First-principles data

a-InGaZnO4 (low density, 5.24 g/cc), In atom (bonded to 5 O; to 4 O without the defect; 3.27 Å from the defect) at an O vacancy holding one H (charge +1; as H on metal; the missing O was bonded to 1 In, 1 Ga and 1 Zn; nearest metals Ga at 1.5 Å, Zn at 2.4 Å, In at 3.3 Å, Zn at 3.4 Å and Zn at 3.4 Å) by LAK on r2SCAN geometries (remark: such values missed their lab check, which had only other elements; a learned potential made the glass) => ¹¹⁵In nuclear quadrupole coupling constant (C_Q) 257 MHz